DFT results

At the PBE0-D3(BJ) level, gaseous Zn(OH) shows a Zn-O internuclear separation (center-ligand) of 1.813 Å, an IAO charge on the central Zn of 0.77 e and a central-atom Zn charge from Bader charge analysis of 0.61 e.